* Zn2Co3Nb2(11-20) surface (R-3m, no. 166), film thickness 10.5 Å: MACE-MPA-0 (machine-learned potential) specific surface energy 1.87 J/m^2
* Cr4AuGeC2 (P-6m2), (11-20) surface, 4.3 Å film: PBEsol specific surface energy 2.47 J/m^2